DFT results

MgCdIn4S8 in F-43m, Zn substituting for In, 12.5% Zn | DFT-LDA (remark: doubtful: the moment doesn't fit the electron count, so bands are partly filled on this k-mesh) | net spin moment of the cell 0.813 μB | largest spin moment on one atom 0.058 μB
monoclinic TaNbO5 in Pm, #6, N_O (next to 2 Ta), 1 in 20 | r2SCAN+D3(BJ)-ATM | net spin moment of the cell 1 μB | largest spin moment on one atom 0.628 μB
cubic GaAl3N4 in P-43m, #215, neutral V_N, 32-atom cell | PBEsol+D3(BJ) | net spin moment of the cell 0.997 μB | largest spin moment on one atom 0.118 μB
Cd2SnO4 in Fd-3m, neutral Sn vacancy, 28-atom cell | DFT-LDA | net spin moment of the cell 4.002 μB | largest spin moment on one atom 0.595 μB
α-Si3N4, C_N (site 4 of 4), 1 in 16 | DFT (PBEsol) | net spin moment of the cell 1 μB | largest spin moment on one atom 0.382 μB
calcite-type AlBO3 in R-3c, P substituting for O, 4.17% P | mBJ | net spin moment of the cell 1 μB | largest spin moment on one atom 0.471 μB
Sr2HfTiO6 in I4/m, neutral Hf vacancy, 40-atom cell | SCAN | net spin moment of the cell 4 μB | largest spin moment on one atom 0.404 μB
Ge3Si3N8 in C2, Al substituting for Si (site 1 of 2), 1 in 6 | DFT-LDA | net spin moment of the cell 1 μB | largest spin moment on one atom 0.102 μB
tetragonal SnSiC2 in P-4m2, #115, neutral V_Si, 32-atom cell | DFT (PBEsol) | net spin moment of the cell 2 μB | largest spin moment on one atom 0.225 μB
tetragonal Ba2ZrSnO6 in P4/mmm, #123, neutral V_Ba, 30-atom cell | r2SCAN meta-GGA | net spin moment of the cell 2 μB | largest spin moment on one atom 0.144 μB
2H-AlP, neutral V_Al, 36-atom cell | DFT (PBE) (remark: doubtful: the moment doesn't fit the electron count, so bands are partly filled on this k-mesh) | net spin moment of the cell 1.499 μB | largest spin moment on one atom 0.257 μB
tetragonal AgGaTe2 in I-42d, #122, Ti_Ga, 1 in 8 | DFT (PBEsol) | net spin moment of the cell 0.993 μB | largest spin moment on one atom 0.746 μB
epsilon-InSe in P-6m2, neutral In vacancy (site 2 of 2), 32-atom cell | PBE+D3(BJ) (remark: doubtful: the moment doesn't fit the electron count, so bands are partly filled on this k-mesh) | net spin moment of the cell 0.554 μB | largest spin moment on one atom 0.029 μB
hexagonal InAlS3 in P6_3/mmc, #194, neutral V_In, 30-atom cell | HSE03 (remark: doubtful) | net spin moment of the cell 0.500 μB | largest spin moment on one atom 0.065 μB
Pt4SSe7, V substituting for Pt (site 1 of 3) in a sheet, 1 in 8 | DFT (PBE) | net spin moment of the cell 1 μB | largest spin moment on one atom 0.956 μB
BAs, Ge_As in a sheet, 1 in 16 | DFT (PBE) (remark: doubtful) | net spin moment of the cell 0.498 μB | largest spin moment on one atom 0.157 μB